[r2SCAN+rVV10] wurtzite-phase GaN in which phosphorus occupies 8.33% of the anion positions, relaxed lattice, Ga48P4N44 simulation cell: Q_Bader(Ga), mean = 1.61 e, Q_Bader(N), mean = -1.65 e, Q_Bader(P), mean = -1.13 e
[optB88-vdW//rev-vdW-DF2] the reaction Ta(NH2)Cp2* → TaCp2(NH)* + H* on N-terminated ε-TaN(10-11) (remark: the same calculation in rev-vdW-DF2 missed its lab check): ETS − EIS, with the adsorbed reactant as initial state = 1.20 eV
[r2SCAN+rVV10//rev-vdW-DF2] reaction RhF5* → RhF4* + F* on Si-terminated MnP-type RhSi(011) (axes b < a < c) precovered with 7.6 F per nm², slab cell with a surface area of 1.58 nm² (remark: the same calculation in rev-vdW-DF2 missed its lab check on clean surfaces' barriers; the surface itself rearranges; the layer rearranges into a higher form than its reference, and a lower one may exist; the search may have missed a lower arrangement of the layer; the clean surface's value is doubtful): change in apparent activation energy relative to the clean surface, both measured from the gas phase = 2.84 eV
[r2SCAN+rVV10] bulk SrF2 [Fm-3m], etch reaction SrF2(s) + TMEDA(g) → SrF2(TMEDA)(g) (TMEDA = tetramethylethylenediamine): overall ΔE per removed atom = 3.10 eV